{"compound": "tungsten molybdenum silicide W₃MoSi₈", "space_group": "Pmmm", "system": "neutral missing W atom (site 2 of 2), pure-element reservoirs, 24-atom supercell", "method": "DFT-PBE", "formation energy [eV]": 3.14}
{"compound": "chalcopyrite MgSnAs₂", "system": "neutral missing As atom, pure-element reservoirs, 32-atom supercell", "method": "PET-OMat-S (machine-learned potential)", "formation energy [eV]": 1.57}